Calculated properties

crystal	space group	case	functional	remark	result
Ru(0001) (clean surface)	-	reaction Hf(NO3)4 → Hf(NO3)4* (between the inhibitors) at a full inhibitor layer of (dimethylamino)trimethylsilane (bound by SiMe3(NMe2) → SiC5H14N* + ½ H2; 1.9 per nm²), A = 1.57 nm² per cell	r2SCAN+rVV10	not checked against measurements; the inhibitors move aside, over an unknown barrier; the top may be a constrained point on the way into the layer	E_TS relative to the separated reactants -1.51 eV
carbon	Fd3̄m	N–H complex (N_C–Hᵢ), trigonal C_3v center, charge q = 0	PBEsol at r2SCAN's lattice	-	H-C bond distance at the defect site 1.053 angstrom; N-H bond distance at the defect site 1.290 angstrom
freestanding ZrO₂ membrane with (011) faces and 10 cation layers, derived from the polar oIII polymorph (Pca2_1)	-	bulk P ∥ c, clean slab, +/− faces set by P as cut	r2SCAN+rVV10	not checked against measurements; the film left that phase as it relaxed, and what it became depends on the search	effective co-ordination number of cation layer 1, counting inwards from the face with positive bound polarisation charge 5.6; effective co-ordination number of cation layer 2, counting inwards from the face with positive bound polarisation charge 6.5; effective co-ordination number of cation layer 3, counting inwards from the face with positive bound polarisation charge 6.3; effective co-ordination number of cation layer 4, counting inwards from the face with positive bound polarisation charge 6.4; effective co-ordination number of cation layer 5, counting inwards from the face with positive bound polarisation charge 6.3; effective co-ordination number of cation layer 6, counting inwards from the face with positive bound polarisation charge 6.3
H-terminated Si₀.₅Ge₀.₅(100)-(2×1) (one H per dimer atom) after addition of 0.8 HF per nm²	-	recoil ejection of SiHF from the surface, one run with SiHF recoiling as a unit at an initial 7.019 eV along the outward normal, bound to the surface by 2 Si–Si bonds, its Si starting 1.47 Å below the uppermost atom, 1.22 nm² supercell at 0 K	r2SCAN molecular dynamics	-	normal kinetic energy of SiHF at 10.3 fs 6.12 eV; normal kinetic energy of SiHF at 20.8 fs 4.51 eV; normal kinetic energy of SiHF at 34.3 fs 2.75 eV; normal kinetic energy of SiHF at 52.3 fs 1.22 eV; normal kinetic energy of SiHF at 79.3 fs 0.56 eV; normal kinetic energy of SiHF at 115.3 fs 0.48 eV
pseudomorphic Co on TiN(111), with a full layer of O in the places of the next N	-	-	rev-vdW-DF2	the same calculation in r2SCAN+rVV10 missed its lab check on wetting; an idealized termination	energy change per atom on transferring metal from its unstrained bulk to monolayer 1 (negative when it wets) 2.11 eV; film growth energy per atom for monolayer 2, referenced to the relaxed bulk metal -0.06 eV; film growth energy per atom for monolayer 3, referenced to the relaxed bulk metal 0.60 eV; surface energy change Δγ at 1 ML, with the film metal referenced to its bulk 4.38 J/m2; binding energy per atom of the first monolayer relative to free atoms (positive = bound) 3.06 eV
AlN (wurtzite), B content 4.17% of cation sites	-	(0001)-oriented film at -1% biaxial strain, single Al₄₆B₂N₄₈ special quasirandom structure	r2SCAN+rVV10	-	effective CN of Al 4.0; mean Al bond length 1.876 angstrom; effective CN of B 4.0; mean B bond length 1.657 angstrom; effective CN of N 3.9; mean N bond length 1.860 angstrom
a Ga dangling bond (backed by three N) with added OH near the interface of SiO2 on the polar faces of GaN	-	0.7 Å into the GaN from interface 1, the Ga face, (0001), of GaN against SiO2	HSE06	one site in one model; shallow levels aren't counted; a lower structure may be missing; the passivant also bonds to other atoms; the defect moves or rebonds away from this site	charge state with minimum formation energy at the GaN VBM 2 e; stable charge state for the Fermi level at the GaN conduction band minimum 0.00 e
silicon	-	substitutional O atom, uncharged, O shifted off its lattice site, akin to an interstitial next to a vacancy, 1E20 defects per cm³, temperature 300 K, relaxation-time approx.	r2SCAN + T-matrix and Boltzmann transport	this method missed its lab check	phonon frequency at 50% thermal conductivity accumulation 1.4 THz; phonon mean-free-path threshold below which 50% of heat conduction occurs 620 nm
Pca21-phase Hf₀.₅Zr₀.₅O₂ doped with 6.25% Al and 3.12% Si (cation-site basis) and containing 1.56% compensating O vacancies (O-site basis)	-	no applied stress, random alloy modelled by one Zr₁₅Hf₁₄Al₂SiO₆₃ SQS, single-domain, axis convention: 1 the longest axis, 3 parallel to P on the fluorite-referenced branch	r2SCAN+rVV10	not checked against measurements; the polar phase is strongly distorted	piezoelectric coefficient e33 -1.64 C/m2; piezoelectric coefficient e31 -1.88 C/m2; piezoelectric coefficient e32 -1.60 C/m2; piezoelectric coefficient e15 -0.40 C/m2; piezoelectric coefficient e24 0.83 C/m2
ion-pair production in the gas phase (e + AsO₂Cl → AsO₂⁺ + Cl⁻ + e)	-	-	r2SCAN-D4//ωB97X-D3(BJ)	not checked against measurements	E_th (thermochemical, 0 K) 9.86 eV
gaseous Mo(C2H4)(CO)5	-	name: pentacarbonyl(ethylene)molybdenum	binary-encounter-Bethe (BEB) theory on Hartree-Fock orbitals with an ωB97M-V threshold	not checked against measurements; Hartree-Fock's electronic state may differ from DFT's	total electron ionization cross section at 8 eV 0.0383 Å²; total electron ionization cross section at 10 eV 0.825 Å²; total electron ionization cross section at 12 eV 1.82 Å²; total electron ionization cross section at 15 eV 3.33 Å²; total electron ionization cross section at 20 eV 6.70 Å²; total electron ionization cross section at 30 eV 13.7 Å²
rhombohedral B₁₃C₂	-	r2SCAN-relaxed structure	LAK + Boltzmann transport with a constant mean free path	not checked against measurements	Δρ_⊥/ρ_0 (orbital, averaged over three axes, Bλ = 100 T·nm) 0.75 %; Δρ_⊥/ρ_0 (orbital, averaged over three axes, Bλ = 1000 T·nm) 28 %; longitudinal orbital magnetoresistance Δρ/ρ at Bℓ = 100 T nm, averaged over three axes 0.45 %; longitudinal orbital magnetoresistance Δρ/ρ at Bℓ = 1000 T nm, averaged over three axes 17 %
monoclinic (P21/c) ZrO2 with S on 6.25% of the anion sites	-	variable-cell relaxation to zero stress, Zr₃₂O₆₀S₄ supercell	r2SCAN+rVV10	-	average Born effective charge of Zr 5.34 e; average Born effective charge of O -2.71 e; average Born effective charge of S -2.07 e
amorphous Si₃N₄ with 4.3×10¹⁴ cm⁻² NH₂ and 4.3×10¹⁴ cm⁻² NH	-	reaction N-H* + SiH3Cl → N-SiH3* + HCl, at a gas pressure of 10 Pa, in a 1.16 nm² simulation cell	transition-state theory on HSE06-D3(BJ)//r2SCAN+rVV10	r2SCAN+rVV10 missed its lab check on sticking probabilities; its edge-sharing tetrahedra may be unusually reactive; one patch of a glass that a learned potential made; the adsorbed by-product has given its proton to another atom; the slab has a lower form	decadic logarithm of the reverse reaction rate constant, k in s⁻¹, at 250 °C 5.6
H₂O₂ + Y(OH)₂(OYF₂(H₂O))(H₂O) → YF₂(OOH)(H₂O) + Y(OH)₃(H₂O) in aqueous solution	-	undissociated solutes at 1 mol L⁻¹ in pure water, no explicit solvent molecules	PBE0-D3(BJ)/SMD//B3LYP-D4	checked against only a few measurements	ΔG of reaction (25 °C) 29.8 kJ mol⁻¹
[In(HO₂)(H₂O)₅]2+ cation in aqueous media	-	octahedral, singlet, ligand bound by 1 O, protonated at O; ligand, in any protonation state: peroxide	B3LYP-D4/C-PCM with 12 explicit outer waters	-	d_av(In–O_ligand) 2.126 angstrom; In–water bond distance (avg.) 2.221 angstrom; number of H-bonds donated to outer-shell waters 10; number of H-bonds accepted from outer-shell waters 3